Simulation summary

Formula & Symmetry & Case & Theory & Remark & Result & expt. \\
\hline
tetragonal CrPt2In & P4/mmm & -2.4% (001) biaxial strain & SCAN & - & magnetic moment per atom 0.00 μB/atom & - \\
trigonal LaAu2AgGa2 & P-3m1 & - & r2SCAN & - & DOS near E_F (about ±0.2 eV) 0.472 states/eV per atom & - \\
orthorhombic Nb2Cu5Al & Pmmm & at the lattice parameters of Nb2Ru5Al & r2SCAN & - & DOS near E_F (about ±0.2 eV) 1.066 states/eV per atom & - \\
monoclinic Cd2TaN3 & C2/m & +2.4% [100] uniaxial strain, lateral dimensions fixed & HSE06 & - & computed lowest direct band-gap energy E_dir 2.203 eV; E(ε) − E(0) 7.024 meV/atom; uniaxial stress (tension positive) 7.297 GPa & - \\
rhombohedral Al3VO7 & R3m & - & GW (G0W0 from r²SCAN) & - & computed lowest direct band-gap energy E_dir 6.305 eV & - \\
Co5PdMn2 & R3m & - & PBEsol & - & volume per atom 11.0 Å³ per atom & - \\
trigonal BaB2F8 & P-3m1 & - & r²SCAN+rVV10 & doubtful & reciprocal of the direction-averaged inverse hole effective mass 6.266 m0 & - \\
hexagonal TaAu5 & P-62m & - & EAM (force field) & - & elastic constant C44 16.76 GPa; ν_H 0.434; aggregate compressional wave velocity V_P 3.107 km/s; v_t (polycrystal) 1.058 km/s; elastic Debye temperature θ_D 138.0 K & - \\
tetragonal InTaNi2 & P4/mmm & - & r²SCAN+rVV10 & - & E_form -0.19 eV per atom & - \\
hexagonal Pt2Ge3 & P6_3/mmc & - & PET-OMat-S (machine-learned potential) & - & volume per atom 18.4 Å³ per atom & - \\
tetragonal ordered Hf0.25Ti0.75V2N & I4mm & - & PET-OMat-S (machine-learned potential) & - & bulk modulus 197 GPa & - \\
rhombohedral AgBiS2 & R-3m & - & HSE06@PBE & - & computed band gap E_g 1.08 eV & AgBiS2 (phase not stated): band gap 0.9 eV (reflectivity) \\
orthorhombic YZnIn & Imm2 & - & r2SCAN & - & volumetric mass density 6.560 g/cm³; mean nearest-neighbour distance 2.813 Å; a 4.619 Å; b 7.277 Å; c lattice constant 8.107 Å; ⟨d⟩ from the In site to its 3 NNs 2.721 Å & - \\
tetragonal Ba2GaNbO6 & P4/mmm & -2.4% [100] uniaxial strain, lateral dimensions fixed & r2SCAN & doubtful & reciprocal of the direction-averaged inverse hole effective mass 1.488 m0 & - \\
monoclinic AsOF & Cc & - & PBEsol+D3(BJ) & - & average electron effective mass 0.85 m0 & - \\
orthorhombic Yb3Ag2HgGe3 & Imm2 & - & LAK & doubtful: it includes the strain energy of another functional's geometry & E_form -0.38 eV per atom & - \\
triclinic C18H14O2Se2 & P-1 & - & r²SCAN+D3(BJ) & - & largest C–ligand distance in the first coordination shell 1.418 Å & - \\
Ga2Al3AsSb4 & Cm & +2% uniaxial strain along [010], other dimensions held & PBEsol & - & reciprocal of the direction-averaged inverse hole effective mass 0.090 m0; E(ε) − E(0) 3.279 meV/atom; uniaxial stress (tension positive) 1.922 GPa & - \\
monoclinic InSbF6 & C2/m & -1.5% axial strain in the [100] direction & LDA & - & computed lowest direct band-gap energy E_dir 3.340 eV & - \\
NaLaTi2O6 & P4/mmm & at 7.5 GPa & SevenNet-0 (machine-learned potential) & - & volume per atom 11.5 Å³ per atom & - \\
cubic WZn6 & Fm-3m & - & OFR2 & - & volume per atom 15.5 Å³ per atom & - \\
RbAlSe2O8 & P-3m1 & at 8 GPa & HSE06+BSE & - & ground-state direct-exciton binding energy 1.482 eV; refractive index at 589 nm including excitonic effects 1.744 & - \\
HfPtS4 & P1 & at 1.5 GPa & r²SCAN+rVV10 & - & average electron effective mass 0.71 m0 & - \\
V5In4 & I4/mmm & - & optB88-vdW & doubtful: it includes the strain energy of another functional's geometry & E_form 0.28 eV per atom & - \\